DFT results

At the r2SCAN level, the (103) V2Tc2Si surface (I4/mmm) shows a surface energy σ of 2.96 J/m^2.

According to r2SCAN, CuFe6Cr2Te6 (P-1) has a B0 of 55 GPa.

According to r²SCAN+U+rVV10, BiFeO3 (bismuth ferrite) (R-3) has an enthalpy of formation of -1.46 eV atom⁻¹.

According to HSE06, Pb2TeO6 (P312) has a computed min. direct gap of 2.73 eV and a computed fundamental gap including spin–orbit effects of 2.20 eV.

According to r2SCAN, the (100) Zr3TeO8 surface (P2_1/c) has a valence band maximum below the vacuum level of 6.20 eV.

According to r2SCAN, BeRh2S4 (Fd-3m) has a computed electronic band gap of 0.62 eV.

At the the RPA on parting layers (on PBEsol's orbitals, with r²SCAN's spacing and relaxation) level, WRe3ON7H4 (Pm) shows an ACFDT-RPA exfoliation energy E_exf of 109.9 meV/Å².

According to r2SCAN, ScHf6TiN10 (Cm) (anion: N) has a hydrolysis energy (forming NH3) of -1.59 eV per H₂O.

At the r2SCAN level, the (331) Rh2ZnAl surface (Fm-3m) shows a WF of 4.60 eV.

According to r2SCAN, Ca9W2O9 (P4/nmm) has a largest atomic magnetic moment of 0.33 μ_B and an energy by which FM order is favored over the best competing order of 10 meV per magnetic atom.

According to r2SCAN, the (130) TaNb4S4 surface (I4/m) has a WF of 3.96 eV.

At the r²SCAN+rVV10 level, the (221) B2 LuPd surface shows a WF of 3.41 eV.

At the r2SCAN level, Pt2ThO6 (P-31m) shows a magnetic moment per atom of 0.00 μ_B/atom.

According to r²SCAN, against HSE06's band edges, a N(Se) center in BeInAl2AsSe4 (P1) has an acceptor charge transition level referenced to the VBM of 0.68 eV and an ionization energy of the deepest defect level, measured from the nearer band edge of 0.68 eV.

According to r2SCAN, hR24-WB3 (R-3m) has an average volume per atom of 9.1 Å3/atom.

According to r²SCANh, K8Ta7MoO23N (P4mm) has a magnetic moment per atom of 0.00 μ_B/atom.